monoclinic chromium aluminum indium selenide (Cr2AlInSe6) [Cm] by SevenNet-0 (machine-learned potential) (remark: doubtful: it includes the strain energy of another functional's geometry) -> ΔE_mix vs. Cmc21 CrAlSe3 and Cmc21 CrInSe3 10.53 meV atom⁻¹